First-principles data

HSE06 hybrid DFT predicts that the (100) facet of tetragonal SrPdRuGe2 (space group I-4m2) (8.4 Å thick) has a WF of 3.8 eV. DFT (PBEsol) predicts that the (100) surface of SrMg2AuGa (space group I4mm) (6.6 Å film) has a WF of 3.3 eV. HSE06+D3(BJ) predicts that a freestanding sheet of monoclinic NbMoSe4 (space group C2/m) (2-layer slab) has a WF of 5.7 eV. WC predicts that the (100) facet of tetragonal HfTaNb (space group I4mm) (8.4 Å thick) has a WF of 3.6 eV. DFT-LDA predicts that the (11-20) facet of trigonal InAl2 (space group P-3m1) (4.5 Å thick) has a WF of 4.4 eV. DFT (PBEsol) predicts that the (11-20) facet of trigonal Ti3VC2Sb2 (space group P3m1) (8.0 Å thick) has a WF of 4.1 eV. DFT (PBEsol) gives the (11-20) facet of hexagonal Cu3Sn (space group P63/mmc) (5.5 Å thick) (remark: doubtful) a WF of 4.3 eV. r2SCAN meta-GGA gives the (10-10) facet of hexagonal MgScGa (space group P-62m) (18.1 Å thick) a WF of 3.5 eV. rMS-RPBEl gives the (010) facet of orthorhombic ZrAuAl2 (space group Cmcm) (15.3 Å thick) a WF of 3.6 eV. HSE06 hybrid DFT gives a film, in (110) orientation, of TiNb (t ≈ 14 Å, outermost Nb atoms replaced with Ta) a WF of 4.8 eV. WC predicts that the (0001) facet of hexagonal MoRu2 (space group P63/mmc) (6.5 Å thick) has a WF of 4.8 eV. DFT (PBEsol) predicts that the (010) facet of orthorhombic Y2IrSi (space group Amm2) (6.2 Å thick) has a WF of 3.7 eV. HSE06 hybrid DFT gives the (110) facet of tetragonal ScVAu4 (space group P4/mmm) (9.7 Å thick) a WF of 4.2 eV. r2SCAN meta-GGA gives a film, in (100) orientation, of HfCuSi2 (t ≈ 7 Å, outermost Cu atoms replaced with Ni) a WF of 4.4 eV. r2SCAN meta-GGA predicts that the (110) facet of tetragonal Fe3Co3Pt2Ni2 (space group P4mm) (7.9 Å thick) has a WF of 5.0 eV. DFT (PBEsol) predicts that the (101) surface of Cu4Al (space group I4/m) (9.2 Å film) has a WF of 4.5 eV. DFT (PBEsol) gives the (100) facet of tetragonal Mg3Si2 (space group P43212) (10.4 Å thick) a WF of 3.7 eV. TM gives the (010) facet of monoclinic Ta2W2C3Si (space group C2/m) (4.6 Å thick) a WF of 4.6 eV. r2SCAN+rVV10 gives the (110) facet of tetragonal MgIr4 (space group I4/m) (17.2 Å thick) a WF of 5.2 eV. HSE06 hybrid DFT predicts that the (11-20) facet of hexagonal ScZrCu4Ga2 (space group P-6m2) (8.3 Å thick) has a WF of 4.3 eV. HSE06 hybrid DFT gives the (001) facet of tetragonal Ag3Te2 (space group P-421m) (5.1 Å thick) a WF of 5.4 eV. r2SCAN meta-GGA gives the (10-10) facet of hexagonal magnesium silicide (space group P-62m) (18.2 Å thick) a WF of 3.7 eV. r2SCAN+D3(BJ) gives a freestanding sheet of tetragonal Cu2Bi2O2SSe (space group P4mm) (number of layers: 1) (remark: doubtful) a WF of 5.9 eV. HISS predicts that the (100) facet of tetragonal V8Mo (space group I4/mmm) (17.9 Å thick) has a WF of 3.5 eV.